* Tl3SbS3 [R3m, #160]: DFT-PBEsol volume per atom 26.7 Å³/atom
* Al4As3Sb [Pmm2, #25], biaxially strained by -0.5% in the (001) plane: PET-OMAD-S (machine-learned potential) volume per atom 24.2 Å³/atom
* AlPOTeSe2 [P1, #1]: DFT-r2SCAN volume per atom 26.1 Å³/atom
* SnTe3 [P4/mmm]: DFT-HSE06 volume per atom 31.8 Å³/atom
* intermetallic MgHfAu2 [Fm-3m, #225]: SOGGA volume per atom 17.8 Å³/atom
* TlSbF6 [C2/m, #12]: DFT-PBEsol volume per atom 19.3 Å³/atom
* intermetallic Ta3In [P4/mmm, #123], biaxially strained by -1.2% in the (100) plane: HISS+SOC volume per atom 18.3 Å³/atom
* Al2BAs3 [I-4m2, #119]: SCAN+rVV10 volume per atom 19.5 Å³/atom